Computed values

crystal; case; theory; remark; EB(Zn 2p) − ⟨EB(Zn 2p, defect-free film)⟩ [eV]
InGaZnO4 in the amorphous phase; "Zn atom (with a share of the trapped electrons; neighbours O at 1.92 and 1.95 Å; nearest metal Ga at 2.40 Å; 4.44 Å from the defect) at an O vacancy holding one H (charge -1; as H on metal; the missing O was bonded to 2 Ga and 2 Zn; nearest metals Zn at 2.0 Å, Ga at 2.0 Å, Zn at 2.0 Å, Ga at 2.4 Å and Zn at 3.3 Å)"; r2SCAN ΔSCF; "not checked against measurements; a learned potential made the glass; metals trap two of the electrons, and in HSE06 such forms are almost never as stable as charge +1; without the cell's charged background, about 0.2 eV higher per unit of positive charge"; 0.26